Calculated properties

compound & functional & minimum optical phonon frequency ω_min at the Γ point (imaginary modes negative) [cm-1] \\
\hline
pyrite-type germanium oxide & PBEsol & 177.1 \\